Crystal	Space group	System	Theory	Remark	top zone-centre optical mode [1/cm]	experimental value
ZnSrBaB$_2$O$_6$	Cm, no. 8	-	PBEsol	without LO-TO splitting	1232	-
Mg$_2$Ba$_4$Sb$_3$As	Cm, no. 8	-	PET-MAD-S 1.6 (machine-learned potential)	without LO-TO splitting	237	-
YTeBr	Pmmn, no. 59	biaxially strained by +2% in the (001) plane, cell otherwise fixed	r²SCAN+D3(BJ)	without LO-TO splitting	192	-
rock-salt CdSe	-	under 0.5 GPa pressure	PBEsol	without LO-TO splitting	103	CdSe (wurtzite, P63mc) at ambient pressure: zone-centre TO phonon 169.1 cm⁻¹ (A1, Raman)
In$_4$SeS$_3$	Cm, no. 8	(100) biaxial strain, ε = +1%	HSE06+D3(BJ)	without LO-TO splitting	316	-
Hg$_3$MgSeTe$_3$	R3m, no. 160	constrained to the MgCd$_3$SeTe$_3$ lattice	PET-MAD-S 1.6 (machine-learned potential)	without LO-TO splitting	265	-
hcp Al	-	-1.6% strain applied along the [0001] axis	vdW-DF2	without LO-TO splitting	284	-
MgSc2HfO6	R-3	-	PET-OMAD-S+D3(BJ) (machine-learned potential)	without LO-TO splitting	666	-
InSeH	P1, no. 1	-	rVV10	doubtful: the differences between the cells may be largely numerical noise or rounding; without LO-TO splitting	4265	-
ReNCl$_4$	I4, no. 79	under 4 GPa pressure	LDA	without LO-TO splitting	980	-
Mo$_2$Nb	Cmcm, no. 63	under 4 GPa pressure	HSE06	without LO-TO splitting	278	-
Cd$_2$MgSbClI$_2$	Pm, no. 6	-	PBEsol	without LO-TO splitting	277	-
TaWNb$_2$C$_4$	Cm, no. 8	-	PBEsol	without LO-TO splitting	629	-
PdMoNbZr	F$\bar{4}$3m, no. 216	-	HSE06	without LO-TO splitting	208	-
Ag$_3$Cu$_2$	Immm, no. 71	-	PBEsol	without LO-TO splitting	199	-
PbSnGe$_4$S$_2$Te$_4$	Cm, no. 8	(001) biaxial strain, ε = -1.5%	HSE06	without LO-TO splitting	222	-